Simulation summary

[r2SCAN] CdInIrS4 (cadmium indium iridium sulfide) [Imma]: G-modulus = 34 GPa, Young's modulus (Y) = 91 GPa
[r2SCAN] V4Cr2C3H3 [C2/m], NM calculation: G-modulus = 171 GPa, Young's modulus (Y) = 426 GPa
[r2SCAN] RuCuAl2 intermetallic [Fm-3m]: G-modulus = 60 GPa, Young's modulus (Y) = 163 GPa
[r²SCAN+rVV10] Ag2Pb3Se4 (silver lead selenide) [R-3m]: G-modulus = 23 GPa, Young's modulus (Y) = 61 GPa
[r2SCAN] ScMgSi (scandium magnesium silicide) [I4/mmm]: G-modulus = 59 GPa, Young's modulus (Y) = 141 GPa
[r2SCAN] Mg2PdPtTe2 (magnesium palladium platinum telluride) [P-4m2]: G-modulus = 26 GPa, Young's modulus (Y) = 72 GPa
[r2SCAN] ScNb3S6 (scandium niobium sulfide) [P6322]: G-modulus = 64.2 GPa, Young's modulus (Y) = 157 GPa
[r2SCAN] Re2Os5B4 [R-3m]: G-modulus = 245 GPa, Young's modulus (Y) = 605 GPa